First-principles data

According to r²SCAN, Y3Mg2Au3 (P63/mcm) has a mean Bader basin volume (Y) of 18.0 Å³, a mean Bader basin volume (Mg) of 7.1 Å³ and a mean Bader basin volume (Au) of 39.0 Å³.

At the r²SCAN level, Zr2Cr4Si5 (Ibam) shows a calculated band gap of 0.0 eV.